Simulation summary

1. rhombohedral BiSbTe3 (space group R3m), nanosheet, 3 layers thick: LDA cleavage energy E_cl 0.31 J/m²
2. monoclinic MoS2Te2W (space group Cm), nanosheet, 2 layers thick: r2SCAN+D3(BJ) cleavage energy E_cl 0.42 J/m²